InGaZnO4 (amorphous), O atom (bonded to 1 In, 1 Ga and 2 Zn; to 2 In, 1 Ga and 1 Zn without the defect; 2.69 Å from the defect) at interstitial H (charge -1; as a hydroxyl; nearest metals Zn at 2.4 Å, Ga at 2.7 Å, In at 2.8 Å, In at 2.9 Å and Zn at 3.3 Å) by HSE06 on r²SCAN geometries (remark: such values missed their lab check; a learned potential made the glass; metals trap two of the electrons, and in HSE06 such forms are almost never as stable as charge +1; includes a lasting rearrangement of the glass) => quadrupole coupling C_Q of ¹⁷O -3.13 MHz